First-principles data

Compound  Space group  Functional  Formation energy per atom [eV atom⁻¹]
Ti2AlC MAX phase  -  r2SCAN meta-GGA  -0.79
copper nickel tungsten oxide (Cu2NiWO5)  C2/m  r2SCAN+U  -1.36
lead titanium oxide (Pb2TiO5)  Ima2  r2SCAN meta-GGA  -1.93
niobium vanadium sulfide (Nb2VS4)  Pbcm  r2SCAN+rVV10  -1.39
tungsten iron germanide (W4Fe2Ge)  I4/mmm  r2SCAN meta-GGA  0.03
tantalum palladium selenide (TaPd2Se4)  Pnma  r2SCAN+rVV10  -0.63
Sn4O(PO4)2  I-42m  r2SCAN+rVV10  -1.83
gallium hafnium nitride (GaHfN2)  P3m1  r2SCAN meta-GGA  -1.17
Ba-Ti-Al compound BaTi5Al3  P4/nmm  r2SCAN meta-GGA  -0.21
SrLa3SbSe4  R3  r2SCAN+rVV10  -2.12
cobalt gold telluride (CoAu2Te5)  P-1  r2SCAN+rVV10  -0.08
Mn-Ir-Pd compound Mn9Ir4Pd7  P4/m  r2SCAN meta-GGA  -0.43